Calculated properties

Q: What does DD-RSH-CAM+SOC give for NaTl2AlF6 in Fm-3m?
A: The computed band gap Eg is 7.24 eV.

Q: What does optPBE-vdW give for TiRuW2N4 in Pmm2?
A: The average DOS within approximately ±0.2 eV of the Fermi level is 0.458 states/eV per atom.

Q: What does r2SCAN meta-GGA give for MgZn4Se4Te in Imm2 (remark: without LO-TO splitting)?
A: The highest phonon wavenumber at q = 0 (without LO–TO splitting) is 328 1/cm.

Task: estimate the HISS result for Ca2Li2SeTeF2 in P4mm.
Answer: electron band mass 0.36 m0